Computed values

Compound, Symmetry, Case, Functional, Remark, Result
V8Au(101) surface, "I4/mmm, no. 139", 11.6 Å film, MS0, -, calculated band gap 0.00 eV
Ta5Rh4Pt, P4/mmm, "(101) surface, 8.4 Å film", HSE06, doubtful: it includes the strain energy of another functional's geometry, surface energy 2.79 J/m2
WSTe(001) surface, "F-43m, no. 216", 5.1 Å film, r2SCAN+SOC, doubtful: it includes the strain energy of another functional's geometry, surface energy 0.50 J/m2
Ti2TaGe6, C222, "Ga substituting for Ge (next to 5 Ge, 1 Ta and 4 Ti), 1 in 24", r²SCAN, -, lattice constant a 4.934 Å; lattice constant b 8.522 Å; lattice constant c 6.781 Å; mean distance from the doped site to its 10 nearest neighbours 2.774 Å; change in volume per atom 0.142 %
phosphonium bromide (PH4Br), "P4/nmm, no. 129", "neutral H interstitial, 48-atom cell", rVV10, -, net spin moment of the cell 1 μB
Sr2Pt2Pd2P3(100) surface, "I-4m2, no. 119", 8.3 Å film, r2SCAN+D3(BJ)-ATM, -, density of states within about 0.2 eV of the Fermi level 0.422 states/eV per atom
ordered Sr0.5Ca0.5Co2GaB, "C2, no. 5", -, MACE-MPA-0 (machine-learned potential), -, elastic Debye temperature 351.3 K
LiAgMn2Zr2S8, "Imm2, no. 44", -, MACE-MPA-0 (machine-learned potential), not the ground state, bulk modulus 59 GPa